First-principles data

Ta₂TeSe₂ (C2/m) by r2SCAN+rVV10 → mean Bader basin volume (Ta) 15.2 Å³, mean Bader basin volume (Te) 31.3 Å³, mean Bader basin volume (Se) 27.6 Å³
magnesium selenide (P6₃/m) by r2SCAN+rVV10 shifted to the HSE06 gap → onset of direct absorption at 1 per μm 3.96 eV, calculated onset above band gap 0.08 eV, onset of direct absorption at 10 per μm 4.72 eV, direct absorption at 589 nm 0.00 per μm, efficiency of an ideal solar cell 0.5 μm thick by direct absorption 0.1 %
LuOAt (P4/nmm) by r2SCAN shifted to the HSE06 gap + spin-orbit coupling → refractive index at long wavelengths 2.36, electronic permittivity 5.55, refractive index at 589 nm 2.49, birefringence at long wavelengths 0.201, birefringence at 589 nm 0.268, Abbe number 12
Ti₆GeTe₂ (P6̄2m) by r²SCAN → colour CIELAB (L*) 80, colour CIELAB (a*) -1, colour CIELAB (b*) 8, colour CIELAB (C*) 8
Sc2NiIrGa4 (Amm2) by r²SCAN → bulk modulus 126 GPa
La₂ScRh₃Ge₄ (P4̄m2) by r²SCAN → formation energy -0.91 eV per atom
RbNiInBr6 (P312) by HSE → calculated least direct gap 3.88 eV
Cu₂VSe₄ (P4̄2m) by r2SCAN+rVV10 → formation energy -0.46 eV per atom
HfZr₆Zn₂ (P1̄) by r²SCAN → field gradient Vzz (Hf) 7.84 ×10²¹ V/m², field gradient's asymmetry (Hf) 0.90, quadrupole coupling size (Hf) 639 MHz, highest NQR line (Hf) 125 MHz, field gradient Vzz (Zn) 1.27 ×10²¹ V/m², field gradient's asymmetry (Zn) 0.33
V₃Mo (Fm3̄m) by r²SCAN → calculated band gap 0.00 eV
MoCoNi₂ (I4̄m2) by r²SCAN → net magnetic moment 0.00 μB per atom
Ac(OH)Br2 (P21/m) by r2SCAN+rVV10 → distance to the next valence band 0.02 eV